DFT results

Crystal	System	Theory	Remark	Result
gaseous Ta(NEt2)	name: (diethylamido)tantalum	CCSD(T)//ωB97X-D3(BJ)	not checked against measurements; a ground state's spin is unsure	adiabatic IP (cation undergoes rearrangement) 6.43 eV
gaseous CF4	name: carbon tetrafluoride	r2SCAN-D4//ωB97X-D3(BJ)	not checked against measurements	adiabatic ionization energy (cation is a weakly bound complex of fragments) 14.31 eV